Calculations on Ag$_{2}$Ga$_{2}$SSe$_{3}$ in C2 ((001) plane strained biaxially by +0.8%) with r²SCAN yield a lowest optical phonon at the zone centre (negative if imaginary) of 27.23 cm⁻¹.